DFT results

PdAuIn2 [No. 164], (20-21) slab / RPBE / electron work function 3.9 eV
ThTaN3 [No. 62] / r²SCAN / ΔEf -1.7 eV/atom
Sc7NbN8 [Fm-3m] / r²SCAN / modulus of elasticity in shear 178 GPa / modulus of elasticity 425 GPa
La5RuTe4 [No. 87], (310) slab / r²SCAN / electron work function 2.8 eV
In7AlSb8 [F-43m] / HSE06 / ΔEf -0.2 eV/atom
Mg2Ru3O8 [No. 12], neutral V_O defect / r²SCAN / M_tot(with vacancy) − M_tot(pristine) 0.01 μB
Hf3InN [No. 63], (001) slab / r²SCAN / surface energy σ 1.9 J m-2
ScHf2N3 [No. 164], (0001) slab / the study of adsorption in HSE06 (starting from r2SCAN's structures) / Ead of H using HSE06 -1.46 eV
m-HfO2, Mn_i defect / r2SCAN, against HSE06's band edges / donor depth below Ec 1.02 eV / acceptor ionization energy 4.67 eV / distance of the deepest charge transition level from the closer band edge 2.16 eV
Tl2CaSe2 [No. 72] / r2SCAN+rVV10 / mean atomic volume 31 Å³/atom
CsTlO2 [No. 194], (11-23) slab / r²SCAN / surface energy σ 0.3 J m-2
calcite-type InBO3 [No. 167] / TASK / TASK-calculated energy separation between the lowest direct gap and the fundamental gap 0.51 eV